{"compound": "YSc₅SiSe₃S₂", "space_group": "Cm", "method": "PET-MAD-S 1.6 (machine-learned potential)", "formation energy [eV/atom]": -1.83}
{"compound": "NbMoSe₃Te", "space_group": "Pmn2₁", "system": "two-dimensional crystal, layer number N = 1", "method": "vdW-DF-cx", "remark": "doubtful: it includes the strain energy of another functional's geometry", "formation energy [eV/atom]": -0.54}
{"compound": "Cs₂As₃", "space_group": "Fmmm", "method": "HSE", "formation energy [eV/atom]": -0.51}
{"compound": "Y₄SiPTeSe", "space_group": "P2/m", "method": "GGA-PBEsol", "formation energy [eV/atom]": -1.51}
{"compound": "SrCa₃Ag₄", "space_group": "P4/mmm", "method": "r²SCAN", "formation energy [eV/atom]": -0.26}
{"compound": "MgCd₄S₂Te₃", "space_group": "R3m", "method": "PET-OMAD-S+D3(BJ) (machine-learned potential)", "formation energy [eV/atom]": -0.50}
{"compound": "YScIr", "space_group": "P6̄2m", "method": "HSE", "remark": "doubtful: it includes the strain energy of another functional's geometry", "formation energy [eV/atom]": -0.85}
{"compound": "RbNa4I5", "space_group": "C2/m", "method": "GGA-PBEsol", "formation energy [eV/atom]": -1.45}
{"compound": "Si₅Ge₃SnC", "space_group": "Cm", "method": "TM", "remark": "doubtful: it includes the strain energy of another functional's geometry", "formation energy [eV/atom]": 0.22}
{"compound": "Mg4Mn3CdS4Te4", "space_group": "Cm", "method": "GGA-PBEsol", "formation energy [eV/atom]": -0.66}
{"compound": "MgZn₂Te₃", "space_group": "Cmc2₁", "method": "r²SCAN", "formation energy [eV/atom]": -0.71}
{"compound": "SrCaBi₂O₆", "space_group": "R3", "method": "GGA-PBEsol", "formation energy [eV/atom]": -1.92}
{"compound": "RhPt3In", "space_group": "Cmcm", "method": "r²SCAN", "formation energy [eV/atom]": -0.29}
{"compound": "Ca₆ZnGa", "space_group": "I4/mmm", "method": "LDA", "remark": "doubtful: it includes the strain energy of another functional's geometry", "formation energy [eV/atom]": -0.18}
{"compound": "CsRbAgP", "space_group": "Ama2", "method": "BLYP", "formation energy [eV/atom]": -0.46}
{"compound": "Nb₃Ta₂N₅", "space_group": "Cm", "method": "MACE-MPA-0 (machine-learned potential)", "formation energy [eV/atom]": -1.09}
{"compound": "Ba₄ZrTa₃O₁₂", "space_group": "R3̄m", "method": "HSE", "remark": "doubtful: it includes the strain energy of another functional's geometry", "formation energy [eV/atom]": -2.99}
{"compound": "cubic samarium dihydride", "method": "GGA-PBEsol", "formation energy [eV/atom]": -0.64, "experiment": "formation enthalpy = -187.4 kJ/mol (single crystal, 298 K)"}
{"compound": "Co5NiIn2", "space_group": "I4/mmm", "method": "SevenNet-0 (machine-learned potential)", "formation energy [eV/atom]": 0.15}
{"compound": "HfTi2MoN4", "space_group": "P-3m1", "method": "PET-OMAD-S (machine-learned potential)", "formation energy [eV/atom]": -1.37}
{"compound": "antiperovskite Sr3SnO", "space_group": "Pm-3m", "method": "LDA", "remark": "doubtful: it includes the strain energy of another functional's geometry", "formation energy [eV/atom]": -1.71}
{"compound": "ZrTi₃C₂Se₂", "space_group": "P3m1", "method": "PET-OMAD-S+D3(BJ) (machine-learned potential)", "formation energy [eV/atom]": -1.27}
{"compound": "Si2CGe", "space_group": "C2", "method": "HSE", "remark": "doubtful: it includes the strain energy of another functional's geometry", "formation energy [eV/atom]": 0.18}
{"compound": "Rb₂VCl₃F", "space_group": "Immm", "method": "AM05", "remark": "not the ground state; doubtful: it includes the strain energy of another functional's geometry", "formation energy [eV/atom]": -1.96}